At the HSE06 level, SrNiF6 in R-3, No. 148 (using the CaNiF6 cell parameters) shows a calculated bandgap energy of 4.4 eV. At the HSE06 level, GaAlSSe2 in Cc, No. 9 (-3% biaxial strain parallel to (001)) shows a calculated bandgap energy of 3.3 eV. According to r²SCAN-L, La2Ru2Zn in Immm has a calculated bandgap energy of 0.0 eV. At the r²SCAN level, In4BP2Sb3 in R3m, No. 160 shows a calculated bandgap energy of 0.0 eV. According to LDA, SnGeSi4 in Cm, No. 8 has a calculated bandgap energy of 0.3 eV. At the HSE06 level, RhPd in P-3m1 shows a calculated bandgap energy of 0.0 eV. At the PBEsol level, Cu2CoGeSe4 in I-42m, No. 121 shows a calculated bandgap energy of 0.0 eV. According to HSE06, Ca2ScWS3O3 in P1, No. 1 (remark: doubtful: a missing or small moment may come from starting with too little spin, or none) has a calculated bandgap energy of 0.0 eV. At the r²SCANh level, CaSiO3 in Cmcm, No. 63 shows a calculated bandgap energy of 5.2 eV. According to HSE06, Ca3GaO in Pm-3m (-0.8% biaxial strain in the (001) plane) has a calculated bandgap energy of 0.0 eV. At the PBEsol level, cubic ZrO2 in Fm-3m, No. 225 shows a calculated bandgap energy of 3.3 eV. Experiment gives it a band gap of 5.8 eV (cubic fluorite, indirect). According to RS-DDH, Ga3P2As in P63mc has a calculated bandgap energy of 1.7 eV.